First-principles data

1. Pd$_7$Zn$_3$ (C2/m, monoclinic): r2SCAN meta-GGA interband contribution to ε$_2$ at 0.5 eV 69, interband contribution to ε$_2$ at 0.75 eV 47, interband contribution to ε$_2$ at 1 eV 42, interband contribution to ε$_2$ at 1.25 eV 37, interband contribution to ε$_2$ at 1.5 eV 30, interband contribution to ε$_2$ at 2 eV 21
2. Cu$_2$AuGeS$_4$ (I$\bar{4}$2m, tetragonal): r2SCAN meta-GGA interband contribution to ε$_2$ at 3 eV 3.0, interband contribution to ε$_2$ at 5 eV 7.7
3. Ca$_3$Mg$_4$ (P6$_3$/m, hexagonal): r2SCAN meta-GGA interband contribution to ε$_2$ at 0.5 eV 125, interband contribution to ε$_2$ at 0.75 eV 45, interband contribution to ε$_2$ at 1 eV 25, interband contribution to ε$_2$ at 1.25 eV 17, interband contribution to ε$_2$ at 1.5 eV 11, interband contribution to ε$_2$ at 2 eV 5.8
4. PdAgZn$_2$ (Fm$\bar{3}$m, cubic): r2SCAN meta-GGA interband contribution to ε$_2$ at 3 eV 3.9, interband contribution to ε$_2$ at 5 eV 5.1
5. LiBaCu2P2 (P-3m1): r2SCAN meta-GGA interband contribution to ε$_2$ at 3 eV 7.0, interband contribution to ε$_2$ at 5 eV 11
6. WGeAs (C2/m, monoclinic): r2SCAN meta-GGA interband contribution to ε$_2$ at 3 eV 18, interband contribution to ε$_2$ at 5 eV 19
7. Mg$_2$Ni$_2$Ga$_3$ (C2/m, monoclinic): r2SCAN meta-GGA interband contribution to ε$_2$ at 0.5 eV 55, interband contribution to ε$_2$ at 0.75 eV 32, interband contribution to ε$_2$ at 1 eV 24, interband contribution to ε$_2$ at 1.25 eV 22, interband contribution to ε$_2$ at 1.5 eV 23, interband contribution to ε$_2$ at 2 eV 21
8. Sr$_2$Ag$_2$Ge (C2/c, monoclinic): r2SCAN meta-GGA interband contribution to ε$_2$ at 0.5 eV 26, interband contribution to ε$_2$ at 0.75 eV 35, interband contribution to ε$_2$ at 1 eV 38, interband contribution to ε$_2$ at 1.25 eV 35, interband contribution to ε$_2$ at 1.5 eV 27, interband contribution to ε$_2$ at 2 eV 17